{"formula": "interstitial O in amorphous InGaZnO4 of low density (5.53 g/cm³)", "case": "at a site where it rests at charge 0 as a peroxide ion, with O bonded to Ga at 1.91 Å, Zn at 2.02 Å, and O bonded to Zn at 1.90 Å, In at 2.20 Å, Fermi level at the conduction band minimum, against ½O2", "xc": "DD-PBE0", "remark": "a learned potential made the glass; not checked against measurements, and a related check on crystals missed; a single hole may be bound too weakly; one site in one model; includes a lasting rearrangement of the glass; a lower form of another sort isn't counted", "E_form, charge state -1 [eV]": -0.11}